First-principles data

DFT (r2SCAN) gives DyAl2Si (Cmcm) a density of 5.46 g/cm³, an energy above competing phases of 126 meV/atom and a states at Fermi level of 0.38 per eV per atom.

r²SCAN+rVV10 with HSE06 band edges gives P-3m1 SnSe2 (0001) grown on P2_1/m PbTi3O7 (001) a valence offset (film less substrate) of 0.000727 eV and a conduction offset (film less substrate) of -2.02 eV.

r²SCAN+rVV10 with HSE06 band edges gives Fm-3m KF(100) on Aem2 Bi2TeO5(100) a valence offset (film less substrate) of -2.45 eV and a conduction offset (film less substrate) of 2.86 eV.

r²SCAN+rVV10 predicts that I-42d ZnGeP2(110) on Fd-3m Si(110) has a work of separation of 2.76 J/m², a shortest distance across of 2.26 Å and an interface dipole of -0.0672 eV.

r²SCAN+rVV10 predicts that Cmc21 Ca3Ti2O7(100) on P-4m2 InGaP2(001) [zincblende (100)] has a work of separation of 1.19 J/m², a shortest distance across of 1.89 Å and an interface dipole of -2.47 eV.

r²SCAN+rVV10 predicts that Pm-3m SrTiO3(110) on Pnma La2TiO5(001) has a work of separation of 1.60 J/m², a shortest distance across of 1.92 Å and an interface dipole of 1.63 eV.

r²SCAN+rVV10 predicts that Sn(100) on SrSnO3(001) (orthorhombic perovskite structure) has a spacing of 1.92 Å.

r²SCAN+rVV10 gives TaTe (P-6m2, no. 187) a density of 12.11 g/cm³, an energy above competing phases of 520 meV/atom, a cohesive energy of 5.26 eV/atom and a states at Fermi level of 0.65 per eV per atom.

r²SCAN+rVV10 with HSE06 band edges gives F-43m ZnSe (111)A grown on P-3m1 AgScSe2 (0001) a valence offset (film less substrate) of -0.284 eV and a conduction offset (film less substrate) of 0.707 eV.

r²SCAN+rVV10 predicts that P42/mnm ZnF2(100) on P-3m1 HfS2(0001) has a work of separation of 0.242 J/m², a shortest distance across of 3.00 Å and an interface dipole of 0.271 eV.

a dielectric-dependent hybrid+SOC predicts that PbTiO3/CaSnO3 on La0.5Bi0.5ScO3(001) (remark: this method failed a lab check: barrier for electrons) has an electron barrier from the first layer into the second of 0.436 eV.

r²SCAN+rVV10 predicts that the P6_3/mmc Ti2AlN (0001)/P-3m1 ZrTe2 (0001) interface has a work of separation of 1.90 J/m², a shortest distance across of 2.66 Å and a contact potential of -0.110 eV.

r²SCAN+rVV10 predicts that the P6_3/mmc La (0001)/P6_3/mcm Ti5Si3 (0001) interface has a work of separation of 2.60 J/m², a shortest distance across of 2.83 Å and a contact potential of -1.05 eV.

DFT (r2SCAN) gives Ta2Ni3Ge (P6_3/mmc, no. 194) a bulk modulus of 231 GPa.

DFT (r2SCAN) gives LaYScAlO6 (Pc) a smallest cell that fits Si(001) within 2% of 59 Å² and a strain at the best simple match to Si(001) of 1.0 %.

HSE06+SOC predicts that the In0.4375Ga0.5625As/Al0.375Ga0.625As0.8125P0.125Sb0.0625 heterojunction, coherently strained to (001)-oriented GaAs has an electron barrier from the first layer into the second of 0.683 eV, a hole barrier from the first layer into the second of 0.287 eV, a theoretical first layer's gap of 0.784 eV and a theoretical second layer's gap of 1.75 eV.